DFT results

Compound & System & Functional & Mean atomic volume [Å3/atom] \\
\hline
tetragonal BaO4W & -2.25% (001) biaxial strain & DFT-r2SCAN & 16.5 \\